First-principles data

[r²SCAN] cubic potassium hexafluoroantimonate [#225], (2 1 0) face (remark: perhaps lowered by a distortion): surface energy = 0.1 J/m²
[r2SCAN+U] Cu2NiF8 [P21]: bulk modulus = 69 GPa
[r²SCAN] trigonal Al2 F15 Sb3 [#157]: density = 3.01 g/cm³, energy above competing phases = 55 meV/atom, cohesive energy = 4.38 eV/atom
[r2SCAN+rVV10] hexagonal B1 Ba1 Be2 F3 O3 [#182]: net magnetic moment = 0.0 μB per atom
[r2SCAN+rVV10] monoclinic lanthanum tungsten arsenide LaW2As5 [#6]: formation energy = -0.4 eV per atom
[r²SCAN] orthorhombic Ge2 Li1 Rb3 Si2 [#62]: formation energy = -0.2 eV per atom
[r2SCAN+rVV10] trigonal As1 Br1 Ni1 Zn1 [#164]: density = 6.31 g/cm³, energy above competing phases = 72 meV/atom, cohesive energy = 3.27 eV/atom, states at Fermi level = 0.29 per eV per atom
[r²SCAN] tetragonal strontium tin oxide Sr4SnO5 [#139]: density = 4.82 g/cm³, energy above competing phases = 349 meV/atom, cohesive energy = 4.83 eV/atom